DFT results

Pb2ZrTiO6 (P4/mmm) (pressure: 5 GPa) was studied in CHGNet 0.3.0 (machine-learned potential) (remark: without LO-TO splitting), where its highest zone-center phonon equals 814 cm⁻¹.

Within SevenNet-l3i5 (machine-learned potential), HfZr2TiN4 (Pmm2) is found to have a shear modulus (Hill average) of 126.9 GPa, a Young's modulus (Hill average) of 325.8 GPa, a Poisson's ratio (Hill average) of 0.283, a longitudinal speed of sound in a polycrystal of 7.076 km/s, a transverse speed of sound in a polycrystal of 3.890 km/s and an elastic Debye temperature of 571.9 K.

Within DFT-PBE, MgHf2Nb (Pmm2) is found to have a volume of 21.1 Å³ per atom.

TiBiFe2O6 (R3) was studied in hybrid DFT (HSE06), where its largest spin moment on one atom equals 3.996 μB.